Computed values

Task: estimate the PBEsol result for In3Ga2AlAs6 (space group C222).
Answer: Debye temperature from elastic constants 281.7 K

Task: estimate the PBEsol result for Ba3Lu2O6 (space group I4/mmm).
Answer: Debye temperature from elastic constants 302.7 K

Task: estimate the PBEsol result for LuSi2NbO8 (space group I-4).
Answer: Debye temperature from elastic constants 621.1 K

Task: estimate the PBEsol result for Mo2CGe (space group R3m).
Answer: Debye temperature from elastic constants 431.9 K

Task: estimate the HSE06 result for K5H4Cl (space group Immm).
Answer: Debye temperature from elastic constants 290.6 K

Task: estimate the PBEsol result for Cs3TaS2Po2 (space group Fmm2).
Answer: Debye temperature from elastic constants 95.80 K

Task: estimate the PBEsol result for LiAl3As2Se2 (space group P-4m2).
Answer: Debye temperature from elastic constants 308.3 K

Q: What does PBEsol give for NiGaAs (space group F-43m)?
A: The Debye temperature from elastic constants is 289.8 K.

Q: What does PBEsol give for SnSi7C8 (space group P-4m2)?
A: The Debye temperature from elastic constants is 962.2 K.

Task: estimate the PET-OMat-S+D3(BJ) (machine-learned potential) result for TiVSn2O8 (space group Immm).
Answer: Debye temperature from elastic constants 602.4 K

Q: What does PBEsol give for Ca4BiSeSI (space group I-4m2)?
A: The Debye temperature from elastic constants is 260.7 K.

Task: estimate the PBEsol result for NbMo2C2N (space group Amm2).
Answer: Debye temperature from elastic constants 799.5 K

Task: estimate the Stillinger-Weber (force field) result for Zn5S4Te (space group Imm2).
Answer: Debye temperature from elastic constants 317.0 K

Task: estimate the PBEsol result for ScAgGa (space group P-6m2).
Answer: Debye temperature from elastic constants 345.6 K

Q: What does PBEsol give for CaCdZnO3 (space group P21/m)?
A: The Debye temperature from elastic constants is 418.4 K.

Q: What does PBEsol give for Mg4ZnSe2Te3 (space group R3m)?
A: The Debye temperature from elastic constants is 199.1 K.